formula & system & functional & remark & nuclear quadrupole coupling constant e²qQ/h of ⁶³Cu [MHz] \\
\hline
GaP & copper dopant on a gallium site, charge -1, spin 1/2, about C1 symmetry, nucleus: Cu with 4 P at 2.29 to 2.30 Å, part of the defect and with the most spin & PBEsol on HSE06 geometries & not checked against measurements; rough, as it's sensitive to the k-mesh & -34.4 \\